| crystal | case | method | result |
|---|---|---|---|
| third transition state in the aqueous cleavage of the Si-Si bond of Si(SiH3)F2-SiH3 (a cluster model of silicon) by H2F3⁻ | 3 further explicit waters, etchant at 1 mol/L, associative path; at this point: Si-F forms and 3 H transfers | B3LYP-D4/C-PCM | Si-Si distance (bond to the leaving group) 4.776 Å; magnitude of the imaginary frequency 761 cm-1; Si-F distance (forming bond) 2.623 Å; angle between the forming bond and the bond to the leaving group 118 degrees |
| aqueous Si(SiH3)(OH)2-SiH3 | before any attack on the bond shown by the dash | B3LYP-D4/C-PCM | Si-Si distance (bond to the leaving group) 2.353 Å |
| second transition state in the aqueous cleavage of the Si-Si bond of Si(OH)F-Si on an edge of a ten-atom cage cut from silicon and capped with H, as on a (100) face (a cluster model of silicon) by HF2⁻ | 3 further explicit waters, etchant at 1 mol/L, associative path; at this point: Si-Si breaks | B3LYP-D4/C-PCM | Si-Si distance (bond to the leaving group) 3.677 Å; magnitude of the imaginary frequency 32 cm-1 |
| first transition state in the aqueous oxidation of the Si-Si bond of SiH(OH)2-SiH3 (a cluster model of silicon) by H2O2 | 3 further explicit waters, etchant at 1 mol/L, multistep oxidation; at this point: Si-O forms and 3 H transfers | B3LYP-D4/C-PCM | Si-Si distance (bond to the leaving group) 2.379 Å; magnitude of the imaginary frequency 611 cm-1; Si-O distance (forming bond) 1.879 Å; angle between the forming bond and the bond to the leaving group 83 degrees |
| first transition state in the aqueous cleavage of the Si-Si bond of SiF-Si across the dimer of a nine-atom cage cut from Si(100) and capped with H (a cluster model of silicon) by water | 3 further explicit waters, in pure water, direct path with no adduct; at this point: Si-O forms, Si-Si breaks and H transfer | B3LYP-D4/C-PCM | Si-Si distance (bond to the leaving group) 3.553 Å; magnitude of the imaginary frequency 108 cm-1; Si-O distance (forming bond) 1.678 Å; angle between the forming bond and the bond to the leaving group 88 degrees |
| first transition state in the aqueous cleavage of the Si-Si bond of SiH2(OH)-SiH2PH2 (a cluster model of phosphorus-doped silicon) by water | 3 further explicit waters, in pure water, direct path with no adduct; at this point: Si-O forms, Si-Si breaks and H transfer | B3LYP-D4/C-PCM | Si-Si distance (bond to the leaving group) 3.212 Å; magnitude of the imaginary frequency 74 cm-1; Si-O distance (forming bond) 1.693 Å; angle between the forming bond and the bond to the leaving group 164 degrees |
| first intermediate in the aqueous cleavage of the Si-Si bond of Si(OH)F2-SiH3 (a cluster model of silicon) by HF | 3 further explicit waters, etchant at 1 mol/L, associative path; at this point: adduct | B3LYP-D4/C-PCM | Si-Si distance (bond to the leaving group) 2.346 Å |
| intermediate in the aqueous oxidation of the Si-Si bond of Si(GeH3)2(OH)-SiH3 (a cluster model of SiGe) by peracetic acid | 3 further explicit waters, etchant at 1 mol/L, multistep oxidation; at this point: adduct | B3LYP-D4/C-PCM | Si-Si distance (bond to the leaving group) 2.356 Å |